Calculated properties

With LDA, we obtain for Ag4AlGa3Se4Te4 (space group C2) (remark: doubtful: it includes the strain energy of another functional's geometry) a mixing energy relative to AgAlSeTe and AgGaSeTe in the I212121 structure of 0.478 meV per atom.